Simulation summary

PBEsol gives a substitutional S impurity at the O site in a sheet of LaOAt (1 out of 8) a conduction band minimum below the vacuum level of 3.04 eV. HSE06 gives monoclinic aluminium niobate(110) (space group C2/m) (slab thickness = 3.6 Å) a conduction band minimum below the vacuum level of 2.92 eV. BEEF-vdW gives CaMg5P4(11-20) (space group P-3m1) (slab thickness = 6.3 Å) a conduction band minimum below the vacuum level of 3.86 eV. HSE06+D3(BJ) predicts that a sheet of Hf2Zr2SnS10 (space group C2/m) (2-layer-thick film) has a conduction band minimum below the vacuum level of 5.40 eV. HSE06@PBE predicts that a (001) film of CsAgCl2 (slab thickness of about 11 Å) has a conduction band minimum below the vacuum level of 2.27 eV. HSE06 predicts that a (11-20) film of Rb4BeP2 (approximately 9 Å thick, indexed in the ordered unit cell, with Sn on the outermost Be sites) has a conduction band minimum below the vacuum level of 2.33 eV. r2SCAN gives a sheet of In2SSe2 a conduction band minimum below the vacuum level of 4.42 eV. LDA predicts that a sheet of Bi2Sb2Ga2Te9 (space group C2/m) (layer number N = 1) has a conduction band minimum below the vacuum level of 4.61 eV. PBEsol predicts that the (10-10) surface of MgCdZnS3 (space group P63mc) (3.4 Å film) has a conduction band minimum below the vacuum level of 3.60 eV. r2SCAN predicts that the (100) surface of rhodium sesquioxide (Rh2O3) (space group Pbcn) (slab thickness = 10.8 Å) has a conduction band minimum below the vacuum level of 4.09 eV. PBEsol predicts that RhAsTe(010) (space group P2_1/c) (slab thickness = 6.2 Å) has a conduction band minimum below the vacuum level of 4.57 eV. r2SCAN predicts that InAlAsSb(11-20) (space group P3m1) (slab thickness = 8.6 Å) has a conduction band minimum below the vacuum level of 3.79 eV.